DFT results

Q: What does r2SCAN give for the neutral O_{i} defect in As5BiY6 in C2/m (36-site supercell, all Δμ = 0 relative to the elemental phases)?
A: The energy of formation is -1.85 eV.

Q: What does mBEEF give for the neutral v_{N} defect (site 1 of 5) in CHf4N5Ti2 in P3m1 (48-site supercell, all Δμ = 0 relative to the elemental phases) (remark: doubtful: it includes the strain energy of another functional's geometry)?
A: The energy of formation is 2.96 eV.